With N12, we obtain for intermetallic Sc8Co3Au3Cu2 (I4/mmm) (remark: doubtful: it includes the strain energy of another functional's geometry) a Sc4Au3Cu–Sc4Co3Cu mixing energy (P4/mmm endmembers as reference) of 50.70 meV per atom.